DFT results

Formula & Space group & Theory & Result & lab value \\
\hline
trigonal As$_2$Se$_3$ & No. 164 & r2SCAN+rVV10 shifted to the HSE06 gap & RI at 589 nm (polarization ⊥ c) 7.19; refractive index along the c axis at 589 nm 6.50 & As2Se3 (amorphous): refractive index = 2.8014 (at 3000 nm, 298 K); As2Se3 (phase not stated): refractive index = 2.7 (single crystal, at 100000 nm, along c) \\
monoclinic (C$_{10}$H$_{10}$N$_2$I)(PF$_6$) & No. 12 & r2SCAN+rVV10 shifted to the HSE06 gap & n$_b$(589 nm) 1.48; refractive index at 589 nm at 29° to the c axis 1.72; refractive index for 589 nm light polarised at an angle of 14° to the a-axis 1.92 & - \\
monoclinic KCrH$_2$F$_6$ & No. 15 & r2SCAN+U shifted to the HSE06 gap & refractive index at 589 nm nearly parallel to a* 1.38; refractive index at 589 nm at 6° to the c axis 1.43; n$_b$(589 nm) 1.43 & - \\
CaS2 & I4/mcm & r2SCAN shifted to the HSE06 gap & RI at 589 nm (polarization ⊥ c) 2.57; refractive index along the c axis at 589 nm 2.21 & - \\